First-principles data

Formula; System; Method; Remark; Hill average of the bulk modulus, KH [GPa]; Shear modulus (Voigt–Reuss–Hill average) [GPa]
Pca2_1 ZrO₂:(La,Al) with 6.25% La and 6.25% Al on the cation sublattice and 3.12% charge-compensating V_O on the O sublattice; stress-free, one quasi-random Zr28La2Al2O62 cell; r²SCAN+rVV10; "not checked against measurements; the polar phase is strongly distorted"; 185; 77
polar Pca2₁ phase of ZrO₂ with 12.5 cat.% Al and 12.5 cat.% Nb; stress-free, one quasi-random Zr24Al4Nb4O64 cell; DFT (r2SCAN); "not checked against measurements; uncertain, as one strain is very soft"; 137; 68
polar orthorhombic (Pca21) Hf₀.₅Zr₀.₅O₂ with La on 6.25% of the cation sites and F on 3.12% of the anion sites; stress-free, one quasi-random Hf15Zr15La2O62F2 cell; DFT (LDA); not checked against measurements; 222; 104
Hf₀.₅Zr₀.₅O₂ in the polar orthorhombic Pca2_1 structure doped with Ge at 6.25% of cation sites and containing uncompensated O vacancies at 3.12% of O sites; stress-free, one quasi-random Hf15Zr15Ge2O62 cell; DFT-PBEsol; not checked against measurements; 180; 94
polar Pca2₁ phase of ZrO₂ with 6.25 cat.% La and 6.25 cat.% Nb; stress-free, one quasi-random Zr28La2Nb2O64 cell; DFT-PBEsol; not checked against measurements; 194; 95
monoclinic P21/c HfO₂ doped with 12.5% Si on the cation sites; stress-free, one quasi-random Hf28Si4O64 cell; r²SCAN+rVV10; "not checked against measurements; the monoclinic phase is strongly distorted"; 193; 75
monoclinic (P21/c) ZrO2 with La on 6.25% of the cation sites, Ce on 3.12% of the cation sites and compensating vacancies on 1.56% of the O sites; stress-free, one quasi-random Zr29La2CeO63 cell; r²SCAN+rVV10; not checked against measurements; 153; 86
Pca2_1 Hf₀.₅Zr₀.₅O₂:(Gd,Ga) with 3.12% Gd and 3.12% Ga on the cation sublattice and 1.56% charge-compensating V_O on the O sublattice; stress-free, one quasi-random Hf15Zr15GdGaO63 cell; DFT-PBEsol; not checked against measurements; 208; 96